Task: estimate the HISS result for an O vacancy with added 2 H near the interface of SiO2 on the polar faces of 4H-SiC (a-SiO2, 2.6 Å from interface 1 with the Si-terminated (0001) face of 4H-SiC) (remark: one site in one model; includes a wider rearrangement of the stack; its rebonding leaves an atom further out short of a bond; the same calculation in HSE06 missed its lab check).
Answer: transition level above valence band of 4H-SiC (+2/0) 1.27 eV